First-principles data

| Crystal | Symmetry | Case | Method | Remark | Result |
|---|---|---|---|---|---|
| Bi3AsS3 | P21/m | neutral Bi-on-S antisite (site 2 of 3), 28-atom cell, from the pure elements | HSE06 | doubtful: it includes the strain energy of another functional's geometry | ΔEf 1.8 eV |
| CoPtNiAl | R3m | - | EAM (force field) | doubtful: it relaxed to a cell whose proportions differ from the given one's by over 8% | V/N 13 Å³ per atom |
| Pd2Te3 | R-3m | (11-20) surface plane, 8.1 Å film | r2SCAN | - | average distance from each atom to its closest neighbor 2.618 angstrom; z_max − z_min of the slab's atomic positions 6.420 angstrom; shortest nearest-neighbor distance 2.570 angstrom |
| SrCaGaSi | Amm2 | W dopant on a Ca site (W_Ca), 1 in 7 | r2SCAN | - | unit cell dimension a 4.112 angstrom; length of lattice vector b 4.436 angstrom; lattice parameter c 11.65 angstrom; average of the 7 shortest interatomic distances from the doping site 2.825 angstrom; relative change in volume per atom -2.715 % |
| Ag5Cu2Au | Pmm2 | - | MACE-MPA-0 (machine-learned potential) | - | B0 94 GPa |
| B2 VRu | Pm-3m | - | rVV10 | doubtful: it includes the strain energy of another functional's geometry | E_f -0.2 eV per atom |
| ScCu8Sn3 | P3m1 | neutral antisite Cu on the Sn sublattice (Cu_Sn) (next to 12 Cu, 1 Sc and 3 Sn), 36-atom cell | PBEsol | - | N(E) within ~0.4 eV of EF 0.338 states/eV per atom |
| TaNb2Al9 | C2/m | (110) surface plane, 10.5 Å film | PBEsol | - | electron work function 4.0 eV |
| La4Cu3S4O4 | Fmm2 | neutral native La interstitial (La_i), 30-atom cell, from the pure elements | PBEsol | doubtful: it relaxed to a cell whose proportions differ from the given one's by over 8% | ΔEf -0.7 eV |
| ZrSnS4 | Cm | - | rev-vdW-DF2 | - | N(E) within ~0.4 eV of EF 0.174 states/eV per atom; ΔH_mix relative to SnS2 (P63mc) and ZrS2 (P63mc) 67.71 meV per atom |
| V2MnRu3 | P4/mmm | - | MACE-MPA-0 (machine-learned potential) | not the ground state | min. optical phonon freq. at Γ (imag. as negative) 106.7 1/cm |
| HfTi2CrC4 | C2/m | (010) surface, 6.1 Å film | PBEsol | - | surface energy γ 3.2 J m⁻² |